CO(ad) → C(ad) + O(ad) on Mo(110) (CO precoverage: 7.1 nm⁻²), 1.12 nm² cell | rev-vdW-DF2 (remark: this method missed its lab check on clean surfaces' barriers; the barrier may be too high, as the path starts above the reactants' lowest state) | activation barrier relative to the adsorbed reactant 1.14 eV | change in transition-state energy from the clean surface, with both energies relative to the gas 0.66 eV
the reaction RuH(PF2)(PF3)2* → Ru(PF2)(PF3)2* + H* on Ru(0001) | RPBE//rev-vdW-DF2 | activation barrier relative to the adsorbed reactant 0.27 eV
the reaction CO2* → CO* + O* on Rh(111) precovered with 6.0 CO per nm², 1.01 nm² cell | optB88-vdW//rev-vdW-DF2 (remark: the same calculation in rev-vdW-DF2 missed its lab check on clean surfaces' barriers) | activation barrier relative to the adsorbed reactant 0.90 eV | activation energy of the reverse reaction from the separately adsorbed products 1.16 eV | transition-state energy referenced to the vapor-phase reactant 0.51 eV | change in transition-state energy from the clean surface, with both energies relative to the gas 0.21 eV